Formula	Case	Functional	Remark	Thermochemical threshold energy at 0 K [eV]
the gas-phase dissociative electron attachment e⁻ + TiH2F → TiHF + H⁻	-	ωB97M-V//ωB97X-D3(BJ)	not checked against measurements; an electronic state is unsure	1.91
formation of the B(NCO)2⁺/NCO⁻ ion pair in electron collisions with free B(NCO)3 molecules	-	PBE0-D3(BJ)//ωB97X-D3(BJ)	not checked against measurements	8.84
electron-impact ion-pair formation from gas-phase PtI2 giving PtI⁺ and I⁻	-	B2GP-PLYP-D3(BJ)//ωB97X-D3(BJ)	not checked against measurements	8.49
gas-phase dissociative ionization e⁻ + MoCpMe → MoMe + Cp⁺ + 2 e⁻	-	ωB97M-V//ωB97X-D3(BJ)	not checked against measurements	11.65
the gas-phase dissociative electron attachment e⁻ + MoCp(CO) → MoCp⁻ + CO	-	PBE0-D3(BJ)//ωB97X-D3(BJ)	not checked against measurements; a ground state's spin is unsure	1.38
gas-phase electron-impact dissociative ionization e + NiCl2(PH3) → NiCl2⁺ + PH3 + 2e	-	PBE0-D3(BJ)//ωB97X-D3(BJ)	not checked against measurements; a ground state's spin is unsure	12.12
gas-phase dissociative electron attachment e⁻ + CH2SiMe3 → CH3Si(CH2)CH3⁻ + CH3	parent molecule: trimethylsilylmethyl radical	B2GP-PLYP-D3(BJ)//ωB97X-D3(BJ)	not checked against measurements	2.45
gas-phase electron–AsCl2Br collision process yielding the AsCl2⁺ fragment ion, a neutral Br atom and 2 free electrons	-	ωB97M-V//ωB97X-D3(BJ)	not checked against measurements	11.09
gas-phase electron-impact dissociative ionization e + SiCl(OH)2 → SiCl(OH)⁺ + OH + 2e	-	CCSD(T)//ωB97X-D3(BJ)	not checked against measurements	12.87
gas-phase dissociative ionization e⁻ + AlHMeCl → AlHCl⁺ + CH3 + 2 e⁻	-	ωB97M-V//ωB97X-D3(BJ)	not checked against measurements	10.93
gas-phase electron–WCl3Br collision process yielding the WCl3⁺ fragment ion, a neutral Br atom and 2 free electrons	-	r2SCAN-D4//ωB97X-D3(BJ)	not checked against measurements; a ground state's spin is unsure	11.50
gas-phase dissociative ionization e⁻ + BMeBr → BMe + Br⁺ + 2 e⁻	-	r2SCAN-D4//ωB97X-D3(BJ)	not checked against measurements	15.58
the gas-phase dissociative ionization e⁻ + RhCl(CO)2 → RhCl(CO)⁺ + CO + 2 e⁻	-	r2SCAN-D4//ωB97X-D3(BJ)	not checked against measurements; an electronic state is unsure	11.30
the gas-phase dissociative ionization e⁻ + TaCl4(OH) → TaCl4⁺ + OH + 2 e⁻	-	ωB97M-V//ωB97X-D3(BJ)	not checked against measurements	11.54
dissociative electron capture by gaseous SeH(NH2) to give Se(NH2) + H⁻	-	r2SCAN-D4//ωB97X-D3(BJ)	not checked against measurements	2.04
ion-pair production in the gas phase (e + W(CO)5 → CO⁺ + W(CO)4⁻ + e)	-	ωB97M-V//ωB97X-D3(BJ)	not checked against measurements	14.19